Calculated properties

short-circuited SrVO3(001)/wurtzite GaN(0001)/SrVO3(001) capacitor with VO2-terminated electrodes, 8 cation layers thick, cubic perovskite SrVO3 strained to match the film, single domain with abrupt interfaces by r²SCAN+rVV10 (remark: not checked against measurements) → lower principal strain of the electrode to fit the film (positive if tensile) -1.8 %, higher principal strain of the electrode to fit the film (positive if tensile) 2.0 %
Au(001)/P4mm-PbZr0.5Ti0.5O3(001)/Au(001) junction in short circuit, 16 cation planes thick, ending in (Zr,Ti)O2 below and PbO above, ordered alloy, fcc Au strained to fit the film, abrupt single-domain model by r²SCAN+rVV10 (remark: not checked against measurements) → lower principal strain of the electrode to fit the film (positive if tensile) -3.0 %, higher principal strain of the electrode to fit the film (positive if tensile) -3.0 %